Calculated properties

crystal; symmetry; case; theory; remark; result
one Pd atom on free-standing monolayer h-BN with a four-atom hole (one N and its three neighbours) whose 6 rim atoms are replaced by O; -; -; rev-vdW-DF2 on r²SCAN+rVV10 geometries; not checked against measurements; barrier to pass through the sheet from where it lands 0.10 eV
InGaZnO4 in the amorphous phase; -; "O atom (bonded to 1 In, 1 Ga and 1 Zn; 1.75 Å from the defect) at an O vacancy holding two H (charge 0; as one H on metal and a hydroxyl; the missing O was bonded to 3 In; nearest metals In at 2.0 Å, In at 2.1 Å, In at 2.3 Å, Zn at 3.0 Å and Zn at 3.2 Å)"; LAK on r²SCAN geometries; "such values missed their lab check; a learned potential made the glass; it may ionize in a larger cell; includes a lasting rearrangement of the glass"; quadrupole coupling C_Q of ¹⁷O 3.66 MHz
4H-silicon carbide; -; Ba at the Si position (Ba_Si), 2a site, CN = 4 (C), d_avg = 1.88 Å; r²SCAN with HSE06 band edges; -; "highest stable charge 2 e; lowest stable charge -2 e"
amorphous In-Ga oxide (In:Ga = 1:1); -; "O atom (bonded to 1 In and 2 Ga; 2.67 Å from the defect) at interstitial H (charge -1; as H on metal; nearest metals Ga at 1.6 Å, In at 1.9 Å, Ga at 2.7 Å, In at 2.9 Å and Ga at 3.0 Å)"; LAK on r²SCAN geometries; "such values missed their lab check; a learned potential made the glass; usually not the lowest form at this charge"; quadrupole coupling C_Q of ¹⁷O 4.35 MHz
amorphous Al2O3 with 7.2 OH/nm²; -; "reaction [C8H17S]* + MoCl5 → Cl* + [C8H17S]MoCl4 at a full inhibitor layer of 1-octanethiol (bound by OctSH + OH* → C8H17S* + H2O; 4.5 per nm²), surface cell area 1.11 nm²"; r²SCAN+rVV10; "not checked against measurements; one patch of a glass that a learned potential made; the slab has a lower form"; reaction energy (from the separated reactants to the adsorbed products) -1.14 eV
polar o-HfO2 co-doped on the cation sublattice with La (6.25%) and Ta (6.25%); -; zero stress, single Hf28La2Ta2O64 SQS, homogeneous polarization switching via the tetragonal phase; r²SCAN+rVV10; not checked against measurements; "switching barrier 59.2 meV per formula unit; energy of the reversed state relative to the start, with the dopants left in place -6.0 meV per formula unit; spontaneous polarization (half the charge switched along c) 52.1 μC/cm²"
gas-phase reaction Al(CH3CH(CH3)O)Cl2 → Al(CH3CHO)Cl2 + CH3; -; -; a collision-limit estimate on ωB97M-V//PBE0-D3(BJ) with Lindemann falloff; not checked against measurements; log10 of an upper bound on the rate constant in s⁻¹ (300 °C, in 100 Pa of N2) -13.8
gaseous SbH2Ph; -; name: dihydrido(phenyl)antimony; CCSD(T)//ωB97X-D3(BJ); not checked against measurements; adiabatic ionization energy 8.38 eV
clean (111) surface of platinum; -; "tricarbonyl(trimethylenemethane)ruthenium adsorbed on a full inhibitor layer of butanethiol (bound by BuSH → C4H9S* + ½ H2; 5.4 per nm²), less one molecule per cell,, surface cell area 1.67 nm²"; r²SCAN+rVV10; not checked against measurements; molecular adsorption energy (negative if bound) -0.57 eV
non-crystalline In–Ga–Zn oxide with [In]:[Ga]:[Zn] = 1:1:4; -; O atom (bonded to 1 In and 3 Zn at 1.98 to 2.05 Å), pristine structure from quench run 3; HSE06 on r²SCAN geometries; "such values missed their lab check; a learned potential made the glass"; quadrupole coupling C_Q of ¹⁷O 2.07 MHz
germanium-alloyed rutile TiO2 containing 1 Ge in place of Ti per 8 formula units; -; epitaxial (001) film, -2% misfit strain, C2/m phase, ideal rutile frame with a ≤ b; PBEsol on r²SCAN+rVV10 geometries; this method missed its lab check; "optical permittivity along a 7.11; optical permittivity along b 7.11; optical permittivity along c 8.15"
gaseous ZrCpH2; -; name: (cyclopentadienyl)dihydridozirconium; binary-encounter-Bethe (BEB) theory on Hartree-Fock orbitals with an ωB97M-V threshold; "not checked against measurements; Hartree-Fock's electronic state may differ from DFT's"; "total electron-impact ionization cross section at 8 eV 0.258 Å²; total electron-impact ionization cross section at 10 eV 0.712 Å²; total electron-impact ionization cross section at 12 eV 2.08 Å²; total electron-impact ionization cross section at 15 eV 4.15 Å²; total electron-impact ionization cross section at 20 eV 7.70 Å²; total electron-impact ionization cross section at 30 eV 12.4 Å²"
oxygen vacancy (V_O) in amorphous gallium zinc oxide with Ga:Zn = 2:1; -; N = 168 atoms, sample 7, EF − E_CBM = 0, with respect to ½O2; HSE06 (relaxed in HSE06); "a learned potential made the glass; not checked against measurements; corrected for the glass's own relaxation"; formation energy at the most stable site (charge +2) 3.00 eV
polar orthorhombic (Pca21) ZrO2 with Lu on 6.25% of the cation sites and compensating vacancies on 1.56% of the O sites; -; single-domain (111) epitaxial film at +2% in-plane biaxial strain, single Zr30Lu2O63 SQS, 1 ∥ long axis, 3 ∥ polarization defined relative to the fluorite phase; r²SCAN+rVV10; not checked against measurements; "piezoelectric constant e33 -1.27 C/m²; piezoelectric constant e31 -2.02 C/m²; piezoelectric constant e32 -1.99 C/m²; piezoelectric constant e15 -0.27 C/m²; piezoelectric constant e24 0.80 C/m²"
ruthenium(IV) oxide; #136; H_i migration; RPBE on rescaled r²SCAN geometries; "not checked against measurements; run without spin, though r2SCAN would give the crystal moments"; "migration barrier for diffusion along [001] (without zero-point energy) 0.87 eV; migration barrier for diffusion along [001] (with zero-point energy from r2SCAN) 0.72 eV"
α-gallium(III) oxide; #167; Si at the O position (Si_O), dopant-favourable growth limit, (Δμ_Si, Δμ_O) = (-2.39, -3.34) eV with respect to the elements; r²SCAN with HSE06 band edges; "an unsure finite-size correction; not checked against measurements"; "formation energy with Fermi level at valence band top (charge +6) -12.22 eV; formation energy with Fermi level at valence band top (charge +5) -9.77 eV; formation energy with Fermi level at valence band top (charge +4) -7.42 eV; formation energy with Fermi level at valence band top (charge +3) -3.54 eV; formation energy with Fermi level in mid gap 1.69 eV"
decomposition of adsorbed Al(Me-amd)(C2H5)2 to surface-bound Al(Me-amd)(C2H5) and C2H5 fragments over Al/Ir-terminated IrAl(110); -; Me-amd: N,N'-dimethylacetamidinate; r²SCAN+rVV10//rev-vdW-DF2; the same calculation in rev-vdW-DF2 missed its lab check; "activation barrier from the adsorbed reactant 0.05 eV; energy of the transition state relative to the gas-phase reactant -2.40 eV"
non-crystalline In–Ga–Zn oxide with [In]:[Ga]:[Zn] = 2:1:2; -; "O atom (neighbours Zn at 1.97 Å (which has 4 O), In at 2.13 Å (5 O), In at 2.20 Å (4 O), In at 2.25 Å (6 O); 3.09 Å from the defect) at an O vacancy holding one H (charge 0; as H on metal; the missing O was bonded to 2 In and 1 Zn; nearest metals Zn at 1.8 Å, In at 2.1 Å, In at 2.4 Å, Zn at 2.9 Å and Ga at 3.6 Å)"; r2SCAN meta-GGA; "not checked against measurements; a learned potential made the glass; this form is never the stable one in HSE06"; "isotropic ¹⁷O hyperfine coupling -78.0 MHz; principal ¹⁷O hyperfine value (smallest in size) -57.0 MHz; principal ¹⁷O hyperfine value (middle in size) -57.0 MHz; principal ¹⁷O hyperfine value (largest in size) -119 MHz"
an isolated pair of neutral Rb and Pd atoms; -; lowest electronic state found, classical scattering by the repulsive part of the potential, by centre-of-mass energy; scalar-relativistic r²SCAN; not checked against measurements; "momentum-transfer cross section (at 100 eV) 4.64 Å²; momentum-transfer cross section (at 300 eV) 3.03 Å²; momentum-transfer cross section (at 1000 eV) 1.72 Å²; momentum-transfer cross section (at 3000 eV) 0.898 Å²"
Al(CH3CH(CH2)CH3)2(Me-amd) adsorbed on Al-terminated θ-CuAl2(001); -; Me-amd: N,N'-dimethylacetamidinate; rev-vdW-DF2; -; "zero-point energy change on adsorption 0.02 eV; net Bader charge on the adsorbate -1.67 e; work function change on adsorption (one adsorbate per 1.83 nm²) -0.27 eV; highest harmonic wavenumber of the adsorbate 3005 cm-1"
cyclo[CH2CH2CH2CH2CH] adsorbed on Mo/Si-terminated tetragonal MoSi2(110); -; -; rev-vdW-DF2; this method missed its lab check; formation energy (against CH4(g) and H2(g)) 3.41 eV
SiO2 model cluster SiF3-OSi(OH)3 at the second transition state of its silicon–oxygen bond scission by H2SO4 in aqueous medium; -; "3 further explicit waters, etchant at 1 mol/L, its parts already together, associative path; at this point: Si-O forms"; ωB97M-V/SMD//B3LYP-D4; -; "Si-O Wiberg bond order (bond to the leaving group) 0.64; intrinsic atomic orbital charge on the central Si 2.02 e; intrinsic atomic orbital charge on the leaving O -1.02 e; Si-O Wiberg bond order (forming bond) 0.11"
vacancy-compensated Sr-doped ZrO2 in the antipolar Pbca structure, 3.12% Sr on cation sites, 1.56% V_O on O sites; -; epitaxial constraint: polar phase (111), biaxial strain -2%, orientation of lowest energy for this phase, 1 SQS, Zr31SrO63; r²SCAN+rVV10; -; "effective coordination number of Sr 6.1; mean bond length of Sr 2.441 Å; effective coordination number of Zr 6.7; mean bond length of Zr 2.133 Å; effective coordination number of O 3.4; mean bond length of O 2.134 Å"
TiAlN2; #141; Si at the N position (Si_N), atomically ordered alloy; r2SCAN meta-GGA; -; "Bader charge of Si -1.92 e; magnetic moment of Si 0.0 μB; relaxation volume 15.5 Å³; shortest Si-Al distance 2.21 Å; shortest Si-Ti distance 2.22 Å"
LiNbO3-type lithium tantalate; -; interstitial Mo atom (Mo_i); DD-RSH-CAM; "a lower state may be missing; less sure for a partly filled d or f shell; the guest may have taken a host atom's site; this method missed its lab check"; "transition level above valence band (+2/0) 5.53 eV; transition level below conduction band (+2/0) 1.09 eV"
freestanding (011)-oriented Hf0.5Zr0.5O2 thin film 8 cation layers thick, cut from the ferroelectric orthorhombic Pca2_1 phase; -; c as the polar axis, Hf and Zr alternating plane by plane, 2 O removed from each face of the 37 Å² slab cell with 2 F added for each one; r²SCAN on r²SCAN+rVV10 geometries; not checked against measurements; "energy of the crystal that it was cut from relative to the bulk monoclinic (P21/c) phase 54.6 meV per cation; vacuum level at the polarization's positive face minus that at its negative face -1.66 eV"
gaseous GaBr3(NH3); -; -; PBE0-D3(BJ); -; "dipole moment 5.80 D; HOMO energy -7.96 eV; calculated HOMO-LUMO gap 6.57 eV; zero-point energy 109.8 kJ/mol; standard entropy at 298 K 413 J/(mol K); harmonic wavenumber of the strongest infrared band 1250 cm-1"
reactant-side complex (gas-phase protolysis, Al(C2H5)3 + CH3OH → Al(C2H5)2(CH3O) + C2H6); -; S = 0; ωB97M-V//ωB97X-D3(BJ); not checked against measurements; enthalpy at 298 K relative to the separated reactants -84.0 kJ/mol
dysprosia; #206; C at the O position (C_O); r2SCAN meta-GGA; -; "distance from the C atom to its nearest neighbour, O (charge +4) 1.31 Å; displacement of the C atom from the lattice site (charge +4) 2.23 Å; distance from the C atom to its nearest neighbour, O (charge +3) 1.40 Å; displacement of the C atom from the lattice site (charge +3) 2.18 Å; distance from the C atom to its nearest neighbour, O (charge +2) 1.34 Å; displacement of the C atom from the lattice site (charge +2) 1.23 Å"
L12 Al3Sc; Pm-3m; W on Al's site; RPBE; not checked against measurements; "lowest principal value of the elastic dipole (positive if it expands the crystal) -0.2 eV; middle principal value of the elastic dipole (positive if it expands the crystal) -0.2 eV; highest principal value of the elastic dipole (positive if it expands the crystal) 3.9 eV"
cyclo[CH2CH2CH2CH2CH2]_ads → cyclo[CH2CH2CH2CH2CH]_ads + H_ads at the iridium (211) surface; -; -; harmonic transition-state theory on optB88-vdW//rev-vdW-DF2; the same calculation in rev-vdW-DF2 missed its lab check on barriers; "log10 of the forward rate constant in s⁻¹ (200 °C) 7.9; log10 of the forward rate constant in s⁻¹ (300 °C) 8.5; log10 of the forward rate constant in s⁻¹ (400 °C) 9.0; log10 of the backward rate constant in s⁻¹ (300 °C, per site at unit coverages) 3.8; log10 of the reaction probability per collision from the gas (300 °C) -0.5"
clean (111) surface of copper; -; "reaction CH3S* + H2O → MeSH + OH* at a full inhibitor layer of methanethiol (bound by MeSH → CH3S* + ½ H2; 6.1 per nm²), surface cell area 1.48 nm²"; optB88-vdW//r²SCAN+rVV10; r2SCAN+rVV10 missed its lab check on layers' densities and losses; "reaction energy (from the separated reactants to the adsorbed products) 0.62 eV; reaction energy (from the separated reactants to the separated products) 0.99 eV; desorption energy of the gaseous product 0.37 eV"